Simulation summary

crystal  symmetry  theory  result
FePdPb4  I422  PET-OMat-S (machine-learned potential)  elastic constant C44 18.27 GPa
LuGaO3  R3c  MACE-MPA-0 (machine-learned potential)  elastic constant C44 64.48 GPa; highest zone-centre vibration of the computed cell 615.4 cm⁻¹
CsTlClBr  P4mm  PET-OMAD-S (machine-learned potential)  elastic constant C44 1.24 GPa
TiRuO4  P-421m  MACE-MPA-0 (machine-learned potential)  elastic constant C44 76.66 GPa; Poisson's ratio (Hill average) 0.356